First-principles data

| crystal | symmetry | case | theory | remark | result |
|---|---|---|---|---|---|
| ZnMnAl$_4$Se$_8$ | C2 | - | HSE06 | - | electronic dielectric constant 5.42; refractive index n 2.33; birefringence δ 0.007; normal-incidence reflectivity from ε$_∞$ 0.159; electronic polarizability α$_e$ 49.1 Å³ per formula unit |
| SrZnAsO | P$\bar{3}$m1 | at 300 kelvin | r2SCAN | - | wavenumber below which modes carry 50% of the heat in a polycrystal with 100 nm grains 74 1/cm; wavenumber below which modes carry 90% of the heat in a polycrystal with 100 nm grains 156 1/cm |
| stannic sulfide | Fd$\bar{3}$m | - | r2SCAN | - | average linear thermal expansion coefficient at 100 K 4.9 10⁻⁶/K; average linear thermal expansion coefficient at 200 K 8.2 10⁻⁶/K; average linear thermal expansion coefficient at 300 K 9.2 10⁻⁶/K; average linear thermal expansion coefficient at 400 K 9.6 10⁻⁶/K; average linear thermal expansion coefficient at 500 K 9.8 10⁻⁶/K; average linear thermal expansion coefficient at 700 K 9.9 10⁻⁶/K |
| YZnSbO | P4/nmm | - | r2SCAN | - | averaged LO-phonon energy E$_{LO}$ 31 meV |
| Sm2O2(CN2) | P-3m1 | - | r2SCAN | 4f levels left out | calculated minimum direct band gap 4.21 eV |
| CaCu2GeS4 | I-42m | - | r2SCAN | without LO-TO splitting | highest-frequency Γ mode without LO–TO splitting 393 1/cm |
| AgZn$_2$F$_5$ | Cmcm | - | r2SCAN | - | frequency of the highest phonon mode 490 1/cm; frequency of the uppermost LO branch as q → 0 487 1/cm; average phonon frequency ⟨ω⟩ 226 1/cm; Debye characteristic temperature from the first moment of the phonon spectrum 434 K; largest frequency gap in the phonon band structure 0 1/cm; E$_{ZPE}$ 42.0 meV atom⁻¹ |
| SrV$_4$O$_{10}$ | P$\bar{1}$ | - | HSE06 | - | electronic dielectric constant 4.49; refractive index n 2.12; birefringence δ 0.370; normal-incidence reflectivity from ε$_∞$ 0.129; electronic polarizability α$_e$ 24.7 Å³ per formula unit |
| Cu$_2$ZnSiTeS$_3$ | Cm | - | r2SCAN | - | vibrational Helmholtz energy A$_{vib}$ at 50 K 38 meV atom⁻¹; vibrational Helmholtz energy A$_{vib}$ at 100 K 35 meV atom⁻¹; vibrational Helmholtz energy A$_{vib}$ at 200 K 17 meV atom⁻¹; vibrational Helmholtz energy A$_{vib}$ at 298 K -10 meV atom⁻¹; vibrational Helmholtz energy A$_{vib}$ at 600 K -136 meV atom⁻¹; vibrational Helmholtz energy A$_{vib}$ at 1000 K -361 meV atom⁻¹ |
| Mg(BH4)2 | P42nm | - | r2SCAN | - | mean optical dielectric constant 2.62 |
| MgZn3(CO3)4 | R-3 | - | HSE06 | - | electronic dielectric constant 2.98; refractive index n 1.73; birefringence δ 0.206; normal-incidence reflectivity from ε$_∞$ 0.071; electronic polarizability α$_e$ 17.7 Å³ per formula unit |
| Sr$_2$SnS$_4$ | Ama2 | - | HSE06 | - | electronic dielectric constant 4.67; refractive index n 2.16; birefringence δ 0.076; normal-incidence reflectivity from ε$_∞$ 0.135; electronic polarizability α$_e$ 24.6 Å³ per formula unit |